r2SCAN molecular dynamics gives the recoil ejection of HfF5 from the surface of fluorinated monoclinic HfO$_{2}$($\bar{1}$11) surface with 18.3 F atoms per nm² (Hf at z$_{top}$ − 1.78 Å (z$_{top}$ = highest atom), HfF$_{5}$ kicked as one unit along the outward normal with its shared ligands, bonded to the surface via 3 Hf-O and 7 F-Hf, A = 1.31 nm², T = 0 K, 11.4 eV recoil, single trajectory, fragment = kicked atoms + ligands that went with them − any that came off) (remark: may be off, as the trajectory didn't conserve energy well) a force pulling the departing fragment back (at 20.04 fs) of 8.89 eV/Å, a force pulling the departing fragment back (at 44.04 fs) of 3.92 eV/Å, a force pulling the departing fragment back (at 74.04 fs) of 2.73 eV/Å, a force pulling the departing fragment back (at 109.49 fs) of 3.20 eV/Å, a force pulling the departing fragment back (at 157.51 fs) of 1.81 eV/Å and a force pulling the departing fragment back (at 214.01 fs) of 0.86 eV/Å.
r2SCAN molecular dynamics predicts that the recoil ejection of SO from the surface of monolayer of MoS2, then modified (S replaced by 2 O: 2.9 per nm²) (kick along the outward normal to the group SO as a whole, which has 2 S-O bonds to the surface and whose S lies 0.87 Å below the highest atom, 1.40 nm² cell at 0 K, one trajectory after a recoil of 2.449 eV, the departing fragment being the kicked atoms with any ligands that hung on them, less any that have broken away) (remark: may be off, as the trajectory didn't conserve energy well) has a force pulling the departing fragment back (at 469.8 fs) of -0.11 eV/Å and a force pulling the departing fragment back (at 556.8 fs) of -0.50 eV/Å.
r2SCAN molecular dynamics gives the recoil ejection of InBr from the surface of initially bare amorphous InGaZnO4, then modified (O replaced by 2 Br: 3.4 per nm²) (kick along the outward normal to the group InBr as a whole, which has 3 In-O and 2 In-Br bonds to the surface and whose In lies 1.86 Å below the highest atom, 1.16 nm² cell at 0 K, one trajectory after a recoil of 8.879 eV, the departing fragment being the kicked atoms with any ligands that hung on them, less any that have broken away) (remark: a learned potential made the glass) a force pulling the departing fragment back (at 197.04 fs) of 0.42 eV/Å, a force pulling the departing fragment back (at 248.04 fs) of 0.53 eV/Å, a force pulling the departing fragment back (at 305.03 fs) of 0.63 eV/Å, a force pulling the departing fragment back (at 377.03 fs) of -0.61 eV/Å and a force pulling the departing fragment back (at 440.03 fs) of 0.55 eV/Å.